{"compound": "Ga2CaSr2P4", "space_group": "P1", "method": "GGA-PBEsol", "average volume per atom [Å³/atom]": 23.4}